Simulation summary

The band of the rock of AsH2 bonded to Si (one mode per cell) at the reacting site after the step AsH3(g) → AsH2* + H* (at the two atoms of one dimer (bare Si and bare Si)) on clean Si₀.₂₅Ge₀.₇₅(001)-(2×1) surface (supercell cross-section 2.5 nm²) was studied in PBEsol (remark: the product may have lower forms), where its harmonic frequency ω equals 598 cm^-1.